Calculated properties

compound, space group, case, theory, remark, defect formation energy [eV]
argutite (germanium dioxide), -, "neutral vacant Ge site (Va(Ge)), 24-atom host supercell, Ge-rich regime", PBEsol, -, 11.6
TiPtSi, F-43m, "neutral Ti-on-Pt antisite, 24-atom cell, from the pure elements", PET-OMat-S (machine-learned potential), -, 4.5
MgAl₂SiO₆, P3̄m1, "neutral vacant Mg site (Va(Mg)), 40-atom host supercell, chemical potentials taken from the elemental phases", PBE+D3(BJ), -, 9.3
Ca₄Hf₃ZrS₁₂, Pm, "neutral vacant S site (Va(S)) (site 7 of 12), 40-atom host supercell, chemical potentials taken from the elemental phases", PBE, doubtful: it includes the strain energy of another functional's geometry, 3.4
Ga₃AsSb₂, P3m1, "neutral antisite Ga on the As sublattice (Ga(As)), 24-atom host supercell, chemical potentials taken from the elemental phases", PBEsol, -, 1.4
zinc-blende InAs, F-43m, "neutral As vacancy, 32-atom cell, As-rich", SevenNet-l3i5+D3(BJ) (machine-learned potential), -, 1.7
GeSi₂, P3m1, "neutral vacant Ge site (Va(Ge)) (next to 4 Ge), 48-atom host supercell, Ge-rich regime", RPBE, doubtful, 2.0
ThCr₂Si₂, I4/mmm, "neutral native Cr interstitial (Crᵢ), 25-atom host supercell, chemical potentials taken from the elemental phases", SevenNet-0 (machine-learned potential), -, 1.9